DFT results

LAK with a full core hole on r2SCAN geometries predicts that an O atom (neighbours Ga at 1.90 Å (which has 4 O), Zn at 2.14 Å (4 O), In at 2.18 Å (4 O), Zn at 2.22 Å (4 O); 2.51 Å from the defect) at an O vacancy (charge +2; the missing O was bonded to 1 Ga and 3 Zn; nearest metals Zn at 2.1 Å, Zn at 2.1 Å, Ga at 2.1 Å, Zn at 2.3 Å and Ga at 3.1 Å) in amorphous InGaZnO4 (1 eV broadening, energy scale calibrated to ZnO's measured peak) (remark: not checked against measurements; a learned potential made the glass) has an O K-edge σ_abs at peak 1 of 3 of 1.22 Mb, a peak absorption cross section at the oxygen K edge (2nd peak out of 3) of 0.85 Mb and an O K-edge absorption cross section at the 3rd of 3 peaks of 0.44 Mb.